Simulation summary

Mo$_{3}$S$_{8}$Zr (space group No. 44), (010) biaxial strain, ε = -1%; r²SCAN+D3(BJ); strain energy per atom: 3.202 meV/atom; average of the two in-plane principal stresses (tension taken as positive): -2.628 GPa
Al$_{5}$Fe (space group No. 189), FM spin arrangement; r²SCAN (remark: doubtful); average volume per atom: 14.1 Å³/atom
AgAuS$_{4}$ (space group No. 13), (001) biaxial strain, ε = +1%; r²SCAN; strain energy per atom: 0.792 meV/atom; average of the two in-plane principal stresses (tension taken as positive): 0.673 GPa
Ag$_{2}$MgSe$_{4}$Zr (space group No. 82), (001) biaxial strain, ε = +3.6%; GGA-PBEsol; orientationally averaged effective hole mass (harmonic average): 0.958 m_0; strain energy per atom: 6.307 meV/atom; average of the two in-plane principal stresses (tension taken as positive): 1.062 GPa
MgHg3Se4 (space group Pmm2); ωB97X (remark: doubtful: it includes the strain energy of another functional's geometry); ΔE vs. I$\bar{4}$2m order: -0.399 meV/atom
CoFeGe4Y2 (space group No. 1); N12 (remark: doubtful: it includes the strain energy of another functional's geometry); ΔE vs. Amm2 order: -16.29 meV/atom
lanthanum bismuthide (LaBi) (space group No. 123), with the lattice vectors of LaSb; r²SCAN; DOS within ~0.2 eV of E$_{F}$: 0.378 states/eV per atom; shear modulus (VRH average): 13.37 GPa; E$_{VRH}$: 37.70 GPa; c$_{11}$: 128.0 GPa; c$_{12}$: 42.61 GPa; c$_{13}$: 42.98 GPa
Ta2TiNb3C6 (space group P3m1); HSE; DOS within ~0.4 eV of E$_{F}$: 0.334 states/eV per atom
lithium orthoniobate (Li$_{3}$NbO$_{4}$) (space group No. 121); HSE; E$_{form}$: -2.52 eV per atom
H$_{2}$LuO$_{2}$S$_{2}$Y (space group No. 6), (001) biaxial strain, ε = +2.4%; TASK; threshold energy for strong absorption (10 per micrometer): 4.953 eV; reflectance (589 nm): 11.89 %; refractive index at 589 nm: 2.052; optical extinction coefficient at a wavelength of 589 nm: 0.000; optical extinction coefficient at a wavelength of 193 nm: 1.023
Ir$_{2}$Rh$_{2}$Sc$_{3}$Zr (space group No. 99); r²SCAN; density: 9.987 g/cm3; mean nearest-neighbour (NN) spacing: 2.793 Å; lattice constant a: 3.197 Å; lattice parameter c: 13.28 Å; average Sc-site bond length (14 nearest neighbors): 2.986 Å
GeS$_{3}$ (space group No. 11); r²SCAN+rVV10; mean first-shell distance ⟨R⟩ for the S site: 2.348 Å